Computed values

With PBE, we obtain for F on the O site (5-fold site) in ordered Rb<sub>0.5</sub>Na<sub>0.5</sub>HO [Pm, No. 6] (doped with 25% fluorine, biaxially strained by +1% in the ordered crystal's own (001) plane) (remark: doubtful: the moment doesn't fit the electron count, so bands are partly filled on this k-mesh) a calculated largest eigenvalue gap in the neighborhood of the Fermi level of 1.251 eV and a calculated energy separation between the highest filled and lowest empty states of 0.000 eV. Calculations on a neutral O vacancy (site 6 of 6) in SnSiGeO<sub>6</sub> [P1, No. 1] (27-atom simulation cell) with r2SCAN yield a calculated largest eigenvalue gap in the neighborhood of the Fermi level of 3.528 eV and a calculated energy separation between the highest filled and lowest empty states of 3.528 eV.